formula; symmetry; case; functional; remark; result
monoclinic LaSr2NaS4; P2/m; neutral Na-on-La antisite, 32-atom host supercell; PBEsol; doubtful: the moment doesn't fit the electron count, so bands are partly filled on this k-mesh; "total magnetization of the cell 1.345 μB; largest single-site spin moment (m_max) 0.221 μB"
monoclinic Mo2Se3Te; Pm; 2D form, 2 ML; rMS-RPBEl; -; density of electronic states g(E) within roughly 0.2 eV on either side of the Fermi level 0.168 states/eV per atom
Sr3HfFe2O9; P-3m1; -; r²SCAN; -; V/N 12.1 A^3/atom
tetragonal ZnCoTi2; P4/mmm; Ni substituting for Zn, 1 of 8 replaced; PBEsol; doubtful: the cells may be in different spin or electronic states, so their differences needn't come from the stated change; substitution energy E_sub -0.11 eV
monoclinic Cu3Ni2Y2; C2/m; (100)-oriented surface, 4.4 Å thick layer; LDA; -; WF 3.29 eV
hexagonal Ru12Zr2Si7; P-6; neutral interstitial Zr, 42-atom host supercell; r²SCAN; -; max. displacement of host atoms 2.658 Å
TiPd2In; Fm-3m; (110) surface, 6.7 Å film; r²SCAN; -; "average nearest-neighbour interatomic distance 2.689 Å; film thickness (nucleus to nucleus) 4.874 Å; minimum interatomic distance 2.663 Å"
tetragonal PdIr3La2Si4; P-4m2; neutral La vacancy, 30-atom host supercell; optB88-vdW; -; density of electronic states g(E) within roughly 0.4 eV on either side of the Fermi level 0.610 states/eV per atom